DFT results

When P_O in In₂BaO₄ in I4₁/amd (1 out of 16) is calculated with mBEEF, the net spin magnetic moment per cell is 1 μ_B and the largest single-site spin moment (m_max) is 0.322 μ_B.
When V_In× (site 3 of 3) in In₆Co in P4/mmm (In-rich environment, 28 atoms per supercell) is calculated with PBEsol, the energy of formation is 0.35 eV.
When MoSnSe₄ in Cm is calculated with LDA, the near-Fermi-level density of states (DOS, window half-width ≈ 0.4 eV) is 0.501 states/eV per atom.
We ran r2SCAN on RbCuMnTeS in C2221 (remark: not the ground state) and found that its calculated Eg is 0.99 eV.